Calculated properties

## reaction Ti(CH3CH(CH3)O)(CH3C(CH3)O)* → Ti(CH3CH(CH3)O)* + CH3C(CH3)O* on Si/Ti-terminated C54-TiSi2(131) (axes a < b < c)
rev-vdW-DF2 results
remark: the saddle has no imaginary mode on a rigid slab; the barrier may be too low, as DFT didn't follow the whole path
length of the breaking Ti-O bond in the transition state: 3.25 Å
transition-state net Bader charge of the adsorbate: 0.29 e
ZPE correction to the forward barrier: -0.02 eV